DFT results

compound & symmetry & system & method & remark & result \\
\hline
the reaction NH3* + Cl* → NH2* + HCl* on Al-terminated Al3Ti(110) & - & - & RPBE//rev-vdW-DF2 & a lower minimum lies just before the saddle & barrier height from the separately adsorbed reactants 1.41 eV \\
amorphous InGaZnO4 of low density (5.53 g/cm³) & - & In atom (bonded to 5 O; 3.31 Å from the defect) at interstitial H (charge -1; as a hydroxyl; nearest metals Zn at 2.4 Å, Zn at 2.6 Å, In at 2.8 Å, Zn at 3.2 Å and In at 3.3 Å) & r²SCAN & not checked against measurements; a learned potential made the glass; metals trap two of the electrons, and in HSE06 such forms are almost never as stable as charge +1; without the cell's charged background, about 0.2 eV higher per unit of positive charge; with the core hole its sign may differ & initial-state In 1s binding energy relative to the average for indium in the defect-free film -0.03 eV; initial-state chemical shift of the In 1s XPS binding energy from the same atom's defect-free value 0.03 eV \\
cyclo-C(CH$_{2}$CH$_{3}$)(O)CHCHCHCH adsorbed on Mo(110) & - & - & optB88-vdW//rev-vdW-DF2 & the same calculation in rev-vdW-DF2 missed its lab check & formation energy w.r.t. CH$_{4}$(g) + H$_{2}$O(g) + H$_{2}$(g) 4.27 eV \\
BF$_{3}$ on hydroxyl-covered monoclinic HfO$_{2}$ (-111) with μ1-OH, bridging OH and H$_{2}$O densities of 2.3, 2.3 and 2.3 nm⁻², respectively & - & non-dissociative adsorption, θ = 0.76 nm⁻² & r²SCAN+rVV10 & not checked against measurements; a bond of the surface opens & binding energy to the surface (negative if bound) -2.00 eV \\
gaseous Ru(CH2CHCHCH2)(PhEt) & - & PhEt: ethylbenzene & PBE0-D3(BJ) & - & minimum Ru–C distance between the central atom and the ligands 2.121 Å; maximum ruthenium-carbon bond distance, central atom to ligand 2.222 Å; net atomic charge of the central Ru (IAO analysis) 0.61 e; Bader charge on the central Ru 0.64 e \\
clean GaAs(111)B-2×2 & - & neutral Sb atom on As's site, 1.66 nm² cell & rev-vdW-DF2//r²SCAN+rVV10 & r2SCAN+rVV10 missed its lab check & segregation energy from the fifth atomic layer to an adatom's place (negative if favourable) -0.62 eV; segregation energy from the fifth atomic layer to the top atomic layer (a site that bears an adatom) (negative if favourable) -0.13 eV; segregation energy from the fifth atomic layer to the top atomic layer (a threefold site) (negative if favourable) -0.25 eV; third-atomic-layer segregation energy referenced to the fifth atomic layer (negative if exothermic) -0.03 eV \\
gas-phase dissociation RhCp(CO)(PMe3)⁺ → RhCp(CO)⁺ + PMe3 & - & - & ωB97M-V//ωB97X-D3(BJ) & not checked against measurements & energy of dissociation at 0 K 2.92 eV \\
*N$_{2}$H$_{4}$ → *NH$_{2}$NH + *H on the Hf/N-terminated HfN(100) facet & - & - & rev-vdW-DF2 & the barrier may be too low, as DFT didn't follow the whole path & N-H bond length in the transition state (breaking bond) 1.39 Å; absolute value of the transition-state imaginary frequency, frozen slab 937 cm-1; Q$_{ads}$^TS (Bader, net) -0.18 e; zero-point vibrational energy correction to the forward reaction barrier -0.16 eV \\
B/Gd co-substituted wurtzite AlN with cation-site fractions of 16.7% B and 16.7% Gd & - & fully relaxed Al$_{32}$B$_{8}$Gd$_{8}$N$_{48}$ supercell, one special quasi-random structure & r²SCAN+rVV10 & - & average Bader charge of Al 2.49 e; average Bader charge of B 2.25 e; average Bader charge of Gd 1.89 e; average Bader charge of N -2.35 e \\
CHCCHCHCCH/Ru(10-11) & - & - & detailed balance with unit sticking on RPBE//rev-vdW-DF2 & the same calculation in rev-vdW-DF2 missed its lab check on binding energies & common logarithm of the desorption rate coefficient k$_{des}$ in s⁻¹ at 200 °C -32.0; common logarithm of the desorption rate coefficient k$_{des}$ in s⁻¹ at 300 °C -22.9; common logarithm of the desorption rate coefficient k$_{des}$ in s⁻¹ at 400 °C -16.5 \\
zinc-blende AlAs & F-43m & H migration by the interstitial mechanism, path: the lowest for long-range travel, charge -1 & PBEsol & not checked against measurements & activation energy for migration 1.19 eV; migration volume ΔV$_{m}$ = ∂E$_{m}$/∂P 2.0 Å3; lowest slope of migration energy vs. tensile biaxial strain in the (001) plane among hop orientations -103 meV/%; dE_m/dε for in-plane biaxial strain, (001) plane (ε > 0 in tension, max. over orientations) 38 meV/%; min. dE_m/dε over orientations (uniaxial stress ∥ [110], tensile ε > 0) -118 meV/%; largest (most positive) strain coefficient of the migration energy among orientations, under uniaxial tension along [110] 19 meV/% \\
monoclinic (P21/c) Hf0.5Zr0.5O2 with Lu on 6.25% of the cation sites and compensating vacancies on 1.56% of the O sites & - & clamped to the polar phase's (111) plane at +2% biaxial strain, in its own lowest orientation, one quasi-random Hf15Zr15Lu2O63 cell & r²SCAN & not checked against measurements & pseudocubic short-axis length 4.990 Å; intermediate edge length of the pseudocubic cell 5.151 Å; largest of the three pseudocubic cell lengths 5.330 Å \\
Ru (single atom) / free-standing pristine 1L GaS & - & - & HSE06+rVV10 on r²SCAN+rVV10 geometries & not checked against measurements; a trap on the path costs more to leave; the highest hop lies on one face, not in the crossing & barrier to cross the sheet from its landing position 0.03 eV \\
the gas-phase dissociative ionization e⁻ + Rh(SiH3)(CO)4 → Rh(SiH3)(CO)3⁺ + CO + 2 e⁻ & - & - & PBE0-D3(BJ)//ωB97X-D3(BJ) & not checked against measurements & thermodynamic threshold (T = 0 K) 9.07 eV \\
interstitial O in amorphous In-Ga-Zn oxide (In:Ga:Zn = 2:1:2) & - & at a site where it rests at charge 0 as a peroxide ion, with O bonded to Ga at 2.12 Å, In at 2.23 Å, and O bonded to Ga at 1.94 Å, Zn at 1.97 Å, Fermi level at the conduction band minimum, against ½O2 & r²SCAN & a learned potential made the glass; not checked against measurements, and a related check on crystals missed; a single hole may be bound too weakly; one site in one model & formation energy in charge state -1 0.51 eV \\
a-In–Ga–Zn–O with cation ratio In:Ga:Zn = 1:3:2 & - & O atom (bonded to 2 Ga and 1 Zn; 3.11 Å from the defect) at an O vacancy holding one H (charge -1; as H on metal; the missing O was bonded to 1 Ga and 3 Zn; nearest metals Ga at 1.6 Å, Zn at 1.6 Å, Ga at 2.0 Å, Ga at 3.2 Å and Ga at 3.3 Å) & HSE06 on r²SCAN geometries & such values missed their lab check; a learned potential made the glass; it may ionize in a larger cell; metals trap two of the electrons, and in HSE06 such forms are almost never as stable as charge +1 & ¹⁷O QCC (C_Q) -3.65 MHz \\
bare TiN(100) slab & - & (2,4-dimethylpentadienyl)(ethylcyclopentadienyl)ruthenium adsorbed on a full inhibitor layer of aniline (bound by aniline → C6H6N* + ½ H2; 4.5 per nm²), less one molecule per cell,, 1.78 nm² surface unit cell, gas-phase pressure of 10 Pa & transition-state theory on optB88-vdW//r²SCAN+rVV10 & not checked against measurements; its electronic state is in doubt; with estimated vibrations & log10 of the equilibrium site occupancy (fraction of sites) by the intact molecule at 250 °C, neglecting reactions -6.7 \\
InF3(01-12) & - & reaction InI2* + F* + HI(g) → InI3* + HF(g) at a top In atom (originally bonded to 6 F), 1.17 nm² cell & rev-vdW-DF2//r²SCAN+rVV10 & not checked against measurements; a state may be metastable & reaction energy ΔE for taking up the ligand 0.10 eV \\
gaseous Ga(C4H10O)Cl3 (C4H10O has SMILES CCOCC) & - & from the crystal with space group P21/c, 4 formula units per primitive cell, hypothetical packing copied from the Al analogue & rev-vdW-DF2 & - & electric dipole moment 6.46 D; lowest harmonic vibrational frequency 31 cm-1; d$_{avg}$(Ga–Cl) 2.157 Å; d$_{avg}$(Ga–O) 2.029 Å \\
first intermediate in the aqueous cleavage of the Si-Si bond of Si(SiH3)2(OH)-SiH3 (a cluster model of silicon) by OH⁻ & - & 3 further explicit waters, etchant at 1 mol/L, associative path; at this point: adduct & B3LYP-D4/C-PCM & - & Si(central)–Si(leaving) bond length 2.500 Å \\
interstitial H near the interface of fully strained Si$_{0.75}$Ge$_{0.25}$ on Si(001) & - & depth 1.3 Å in Si (interface 1), bonded to 2 Si in charge state +1 and to 1 Si in charge state -1 & TASK & one site in one model; the same calculation in HSE06 missed its lab check & Hubbard U of the defect level, U_eff, with q = 0 as the middle charge state -0.16 eV \\
[La(NH$_{3}$)(H$_{2}$O)$_{7}$]3+ in water & - & SAPR-8, S = 0 & ωB97M-V/SMD//B3LYP-D4 with no outer waters & - & La–NH3 Wiberg bond index 0.29; smallest Wiberg bond order among the La–OH2 bonds 0.25; greatest La–O$_{w}$ Wiberg index among the water ligands 0.27 \\
SiClF adsorbate on the Co/Si-terminated CoSi$_{2}$(110) facet & - & - & r²SCAN+rVV10//rev-vdW-DF2 & the same calculation in rev-vdW-DF2 missed its lab check & formation energy relative to HF(g), SiH$_{4}$(g), HCl(g) and H$_{2}$(g) -2.92 eV \\
Ta in place of Hf paired with N in place of O at the 180° domain wall on (010) in polar orthorhombic (Pca21) Hf0.5Zr0.5O2 & - & wall propagation by O passage through the cation plane, tetragonal mode flipped with zero polar-layer shift (local Pbca stacking), (001)-layered cations, total defect charge 0, sites (0, 0, 0) and (0.25, -0.25, -0.25) of the nonpolar prototype cell, 3-fold O site, areal pair density 1/(53 Å²) & r²SCAN on r²SCAN+rVV10 geometries & not checked against measurements & E$_{b}$ (wall step through the defect, easier direction) 0.802 eV; energy barrier for the DW to step through the point defect, hard direction of motion 1.110 eV; overall DW propagation barrier across the defect site (easier direction) 0.802 eV; overall barrier to wall passage through the defect, higher-barrier direction 1.147 eV; clean-wall barrier for an equal wall area 0.774 eV \\